Computed values

Formula	Case	Functional	Remark	Local spin population from Voronoi analysis [electrons]	Integrated p spin density inside the atomic PAW sphere [electrons]	d-orbital spin population in the atom's PAW sphere [electrons]
ferroelectric orthorhombic hafnium(IV) oxide	lanthanum at the hafnium position (La_{Hf}), charge +1, spin 1, about C1 symmetry, nucleus: Hf with 7 O at 2.03 to 2.26 Å, 8.28 Å from the atom with the most spin	HSE	a lower, rearranged state exists; the defect's images may have set the spin's place; the electron may be partly the host's own	0.007	0.003	0.003